First-principles data

## monoclinic hafnium(IV) oxide, F dopant on an O site neighboring a C dopant on an O site (FO–CO), most favourable atomic arrangement for each defect charge
HSE06 results
remark: the pair may not be bound; not checked against measurements
trap level Et − Ev (4+/2+): 2.59 eV